Compound & Space group & Functional & Fröhlich α for holes & Fröhlich α for electrons \\
\hline
WSeS & P-3m1 & r²SCAN & 0.014 & 0.012 \\
Ga4As3P & P-43m, #215 & r²SCAN & 0.16 & 0.070 \\
β-GaS & - & r²SCAN & 0.74 & 0.64 \\
Ga7AlP8 & F-43m & r²SCAN & 0.23 & 0.21 \\
GeSi3O8 & P3221, #154 & r²SCAN & 9.0 & 1.8 \\
Ga2Te5 & I4/m & r²SCAN & 0.63 & 0.36 \\
Cd3ZnS4 & P-43m, #215 & r²SCAN & 1.3 & 0.56 \\
bulk Janus 2H-MoSeS & - & r²SCAN & 0.027 & 0.023 \\